Simulation summary

- monoclinic HgSnS in P2_1/m, free holes: r2SCAN + SOC (remark: The undoped crystal's own electrons and holes change the coefficient by 10 μV/K or more up to 10²⁰ per cm³ at 300 K, up to 10²⁰ at 600 K and up to 10²⁰ at 900 K, and the second set's often at heavier doping and lower temperature too. Those values hang on the overlap, and on giving electrons and holes the same relaxation time. r2SCAN can close a real gap. HSE06 gives these bands no gap) thermopower S with 1e+18 carriers/cm³ at 900 K 28 μV/K, thermopower S with 1e+19 carriers/cm³ at 900 K 32 μV/K, thermopower S with 1e+20 carriers/cm³ at 900 K 62 μV/K, thermopower S with 1e+21 carriers/cm³ at 900 K 54 μV/K